Computed values

With ωB97M-V/SMD//B3LYP-D4 with no outer waters, we obtain for [TiO(C5H7O2)2(H2O)](aq) (distorted octahedral, singlet, ligand bound by 4 carbonyl O; ligand, in any protonation state: acetylacetonate) a WBI(Ti–O), ligand carbonyl of 0.47, a Wiberg bond order between Ti and the oxo ligand of 1.91 and a Ti–O(H2O) WBI of 0.08.